Calculated properties

Within HSE06 on r²SCAN+rVV10 geometries, the nonpolar Pbcn phase of Hf$_{0.5}$Zr$_{0.5}$O$_2$ with 6.25% cation-site Sc and 3.12% anion-site H substitution (zero stress, one Hf$_{15}$Zr$_{15}$Sc$_2$O$_{62}$H$_2$ special quasirandom structure (SQS)) (remark: not checked against measurements) is found to have a highest occupied state relative to that of the ferroelectric Pca2_1 phase (anion alignment) of -0.28 eV and a conduction band edge relative to that of the polar Pca21 phase, with levels aligned at the anions of 0.07 eV.
Within HSE06 on r²SCAN+rVV10 geometries, O-deficient, Gd-doped monoclinic Hf$_{0.25}$Zr$_{0.75}$O$_2$ (P21/c), 6.25% of cation sites holding Gd and 1.56% of O sites empty for charge neutrality (zero stress, one Zr$_{23}$Hf$_7$Gd$_2$O$_{63}$ special quasirandom structure (SQS)) (remark: not checked against measurements; 4f levels left out) is found to have a highest occupied state relative to that of the ferroelectric Pca2_1 phase (anion alignment) of 0.04 eV and a conduction band edge relative to that of the polar Pca21 phase, with levels aligned at the anions of 0.41 eV.
antipolar Pbca-Hf$_{0.25}$Zr$_{0.75}$O$_2$ with 6.25% of the host cations replaced by magnesium and 3.12% of the oxygen sites left vacant to compensate (zero stress, one Zr$_{23}$Hf$_7$Mg$_2$O$_{62}$ special quasirandom structure (SQS)) was studied in HSE06 on r²SCAN+rVV10 geometries (remark: not checked against measurements), where its highest occupied state relative to that of the ferroelectric Pca2_1 phase (anion alignment) equals -0.09 eV and its conduction band edge relative to that of the polar Pca21 phase, with levels aligned at the anions equals -0.03 eV.
t-ZrO$_2$:Pr (P42/nmc) with 6.25% Pr on the cation sublattice and 1.56% charge-compensating V_O on the O sublattice (zero stress, one Zr$_{30}$Pr$_2$O$_{63}$ special quasirandom structure (SQS)) was studied in HSE06 on r²SCAN+rVV10 geometries (remark: not checked against measurements; 4f levels left out), where its highest occupied state relative to that of the ferroelectric Pca2_1 phase (anion alignment) equals -0.07 eV and its conduction band edge relative to that of the polar Pca21 phase, with levels aligned at the anions equals 0.63 eV.
Within HSE06 on r²SCAN+rVV10 geometries, non-polar orthorhombic (Pbcn) HfO2 with La on 3.12% of the cation sites and H on 1.56% of the anion sites (stress-free, one quasi-random Hf31LaO63H cell) (remark: not checked against measurements) is found to have a highest occupied state relative to that of the ferroelectric Pca2_1 phase (anion alignment) of -0.29 eV and a conduction band edge relative to that of the polar Pca21 phase, with levels aligned at the anions of 0.17 eV.
Within HSE06 on r²SCAN+rVV10 geometries, monoclinic P21/c HfO$_2$ co-doped with Ba (6.25%) and Ta (12.5%) on the cation sublattice (zero stress, one Hf$_{26}$Ta$_4$Ba$_2$O$_{64}$ special quasirandom structure (SQS)) (remark: not checked against measurements) is found to have a highest occupied state relative to that of the ferroelectric Pca2_1 phase (anion alignment) of -0.29 eV and a conduction band edge relative to that of the polar Pca21 phase, with levels aligned at the anions of 0.14 eV.
Within HSE06 on r²SCAN+rVV10 geometries, calcium and tantalum co-doped o-Hf$_{0.5}$Zr$_{0.5}$O$_2$ (Pbcn), dopant contents 3.12% Ca and 6.25% Ta of cation sites (zero stress, one Zr$_{15}$Hf$_{14}$Ta$_2$CaO$_{64}$ special quasirandom structure (SQS)) (remark: not checked against measurements) is found to have a highest occupied state relative to that of the ferroelectric Pca2_1 phase (anion alignment) of -0.32 eV and a conduction band edge relative to that of the polar Pca21 phase, with levels aligned at the anions of 0.23 eV.
tetragonal (P42/nmc) Hf0.75Zr0.25O2 with Sr on 6.25% of the cation sites and compensating vacancies on 3.12% of the O sites (stress-free, one quasi-random Hf23Zr7Sr2O62 cell) was studied in HSE06 on r²SCAN+rVV10 geometries (remark: not checked against measurements; the tetragonal cell is distorted, and is tetragonal only on average), where its highest occupied state relative to that of the ferroelectric Pca2_1 phase (anion alignment) equals 0.02 eV and its conduction band edge relative to that of the polar Pca21 phase, with levels aligned at the anions equals 0.57 eV.
Within HSE06 on r²SCAN+rVV10 geometries, antipolar orthorhombic (Pbca) ZrO2 with Y on 6.25% of the cation sites and V on 6.25% of the cation sites (stress-free, one quasi-random Zr28Y2V2O64 cell) (remark: not checked against measurements) is found to have a highest occupied state relative to that of the ferroelectric Pca2_1 phase (anion alignment) of -0.06 eV and a conduction band edge relative to that of the polar Pca21 phase, with levels aligned at the anions of -0.27 eV.
Within HSE06 on r²SCAN+rVV10 geometries, tetragonal (P42/nmc) HfO2 with Y on 12.5% of the cation sites and compensating vacancies on 3.12% of the O sites, with the dopants clustered on neighbouring sites (stress-free, Hf28Y4O62 cell) (remark: not checked against measurements) is found to have a highest occupied state relative to that of the ferroelectric Pca2_1 phase (anion alignment) of 0.03 eV and a conduction band edge relative to that of the polar Pca21 phase, with levels aligned at the anions of 0.39 eV.
O-deficient, Ca-doped monoclinic Hf$_{0.25}$Zr$_{0.75}$O$_2$ (P21/c), 6.25% of cation sites holding Ca and 3.12% of O sites empty for charge neutrality (zero stress, one Zr$_{23}$Hf$_7$Ca$_2$O$_{62}$ special quasirandom structure (SQS)) was studied in HSE06 on r²SCAN+rVV10 geometries (remark: not checked against measurements), where its highest occupied state relative to that of the ferroelectric Pca2_1 phase (anion alignment) equals -0.01 eV and its conduction band edge relative to that of the polar Pca21 phase, with levels aligned at the anions equals 0.14 eV.
antipolar Pbca-Hf$_{0.25}$Zr$_{0.75}$O$_2$ with 6.25% of the host cations replaced by scandium and 1.56% of the oxygen sites left vacant to compensate (zero stress, one Zr$_{23}$Hf$_7$Sc$_2$O$_{63}$ special quasirandom structure (SQS)) was studied in HSE06 on r²SCAN+rVV10 geometries (remark: not checked against measurements), where its highest occupied state relative to that of the ferroelectric Pca2_1 phase (anion alignment) equals -0.11 eV and its conduction band edge relative to that of the polar Pca21 phase, with levels aligned at the anions equals -0.03 eV.